Task: estimate the GGA-PBEsol result for CsBrClF in #186.
Answer: energy of mixing from CsBrF2 and CsBrCl2 in the P63/mmc structure 0.240 meV/atom